Calculated properties

Formula & Symmetry & Case & Functional & Ionization potential [eV] \\
\hline
Ga2Al3Sb5 & Cm & (11-20) surface, 4.3 Å film & r2SCAN meta-GGA & 5.23 \\